Simulation summary

CuHf₂Bi₃ (P4̄m2), As-for-Bi substitution (8-fold site), 1 in 12 / DFT (PBEsol) / ΔE_sub: -0.84 eV
Sr₂VN₃ (C2/c) / r2SCAN meta-GGA / cell volume per atom: 16.0 Å³ per atom
Au2GaSn2 (Cmc21), (010) surface, 19.4 Å film / r2SCAN meta-GGA / mean nearest-neighbour (NN) spacing: 2.687 Å / film thickness measured between the outermost atomic centers: 17.13 Å / closest atom–atom distance: 2.530 Å
CsCl-type TiRu, As-for-Ru substitution, 1 in 16 / r2SCAN meta-GGA / density of states N(E) averaged over approximately EF ± 0.4 eV: 0.408 states/eV per atom
MgSn2As2 (R-3m), (11-20) surface, 8.1 Å film / DFT (PBEsol) / density of states N(E) averaged over approximately EF ± 0.2 eV: 0.186 states/eV per atom
AgHg₂BS₄ (Pmn2₁), Se-for-S substitution (site 3 of 3), 1 in 16 / DFT (PBEsol) / ΔE_sub: 0.22 eV
MgZn₇O₈ (C2), neutral Zn-site vacancy (site 1 of 4), 32-atom cell / DD-PBE0 (remark: doubtful: the result may owe much to the strain of another method's geometry) / calculated max. energy gap near EF: 1.759 eV / calculated gap between the highest occupied and lowest unoccupied levels: 0.903 eV
Ni₃AsS, film with its surfaces parallel to the (010) planes, about 13 Å thick (on the ordered crystal's own axes), with Se for the outermost S / GAM / density of states N(E) averaged over approximately EF ± 0.2 eV: 0.734 states/eV per atom
MnFe₂Ge (F4̄3m) / HSE06 hybrid DFT / calculated VBM–CBM gap: 0.00 eV
CuI₃ (P1̄), neutral I-site vacancy (site 1 of 3), 32-atom cell, Cu-rich / HSE06 hybrid DFT (remark: doubtful: it includes the strain energy of another functional's geometry) / formation energy: -0.16 eV
Cu₂HfSe₃ (P1̄), Cl-for-Se substitution (next to 3 Cu and 3 Hf), 1 in 12 / HSE06 hybrid DFT / calculated max. energy gap near EF: 1.365 eV / calculated gap between the highest occupied and lowest unoccupied levels: 0.000 eV
Sc₄CSeS₂ (I4/mmm) / r2SCAN meta-GGA / incompressibility: 105 GPa